DFT results

| Compound | Case | Theory | Remark | Indium-115 quadrupolar coupling C_Q [MHz] | Asymmetry ηQ of the quadrupole coupling tensor |
|---|---|---|---|---|---|
| a-InGaZnO4 obtained at a quenching rate of 270 K ps⁻¹ | In atom (with a share of the trapped electrons; neighbours O at 2.09, 2.22, 2.27, 2.39 and 2.43 Å; nearest metal In at 2.84 Å; 3.17 Å from the defect) at interstitial H (charge -1; as a hydroxyl; nearest metals Ga at 2.3 Å, Ga at 2.3 Å, Zn at 2.4 Å, Zn at 2.5 Å and In at 3.2 Å) | LAK on r²SCAN geometries | such values missed their lab check, which had only other elements; a learned potential made the glass; metals trap two of the electrons, and in HSE06 such forms are almost never as stable as charge +1; includes a lasting rearrangement of the glass | -344 | 0.42 |